vacant O site in amorphous InGaZnO4 (270 K/ps quench) by HSE06 hybrid DFT (remark: a learned potential made the glass; not checked against measurements) -> σ_Em,LR over samples, from the deepest site, q = +2 0.29 eV
V_O in a-Ga2O3 by r2SCAN meta-GGA (remark: a learned potential made the glass; not checked against measurements) -> σ_Em,LR over samples, from the deepest site, q = +2 0.24 eV